HSE06 hybrid DFT gives Ni3Co3FeMn (Cccm) (+2% (001) biaxial strain, out-of-plane dimension fixed) a computed band gap of 0.00 eV. r2SCAN meta-GGA gives Cr2Nb2C3 (C2/m) a DOS near EF (about ±0.2 eV) of 0.521 states/eV per atom.